HSE12s run on Li2BaSrBi2 (space group P-3m1), (11-20) surface, 7.4 Å film finished: computed lowest direct band-gap energy E_dir = 0.856 eV